Calculated properties

Q: What does r2SCAN meta-GGA give for the (1 0 0) facet of monoclinic tungsten diarsenide (WAs2) (C2/m) (t_film = 4.0 Å) (remark: doubtful: it includes the strain energy of another functional's geometry)?
A: The γ_surf is 1.25 J/m².

Q: What does MACE-MPA-0 (machine-learned potential) give for a (10-10)-oriented hexagonal TiSiC2 surface (P63mc) (t_film = 8.4 Å)?
A: The γ_surf is 1.91 J/m².

Task: estimate the DFT-LDA result for a (1 0 0)-oriented matlockite PbFCl surface (t_film = 4.0 Å).
Answer: γ_surf 0.35 J/m²

Task: estimate the vdW-DF-cx result for the (11-20) facet of nickeline (nickel arsenide) (P63/mmc) (t_film = 7.3 Å) (remark: doubtful: it includes the strain energy of another functional's geometry).
Answer: γ_surf 1.28 J/m²